Computed values

| compound | symmetry | theory | remark | highest zone-center phonon [cm⁻¹] |
|---|---|---|---|---|
| Li8Pb | I4/mmm | vdW-DF-C09 | without LO-TO splitting | 337 |